{"formula": "amorphous In-Ga-Zn oxide (In:Ga:Zn = 3:1:1)", "case": "Ga atom (bonded to 5 O; 3.92 Å from the defect) at interstitial H (charge -1; as H on metal; nearest metals In at 1.8 Å, In at 2.0 Å, Ga at 3.2 Å, Zn at 3.3 Å and Ga at 3.5 Å)", "xc": "HSE06 on r²SCAN geometries", "remark": "such values missed their lab check; a learned potential made the glass; usually not the lowest form at this charge", "⁷¹Ga quadrupole coupling C_Q (eQV_zz/h) [MHz]": -21.6}
{"formula": "indium gallium oxide (amorphous, 1 In per 5 Ga)", "case": "Ga atom (bonded to 4 O and 1 H; to 5 O without the defect; 1.74 Å from the defect) at an O vacancy with one H 2.9 Å away (charge -1; as H on metal; the missing O was bonded to 4 Ga; the metals nearest to the vacant site are Ga at 1.4 Å, Ga at 1.5 Å, Ga at 2.4 Å, Ga at 3.5 Å and Ga at 3.8 Å)", "xc": "HSE06 on r²SCAN geometries", "remark": "such values missed their lab check; a learned potential made the glass; metals trap two of the electrons, and in HSE06 such forms are almost never as stable as charge +1", "⁷¹Ga quadrupole coupling C_Q (eQV_zz/h) [MHz]": 19.7}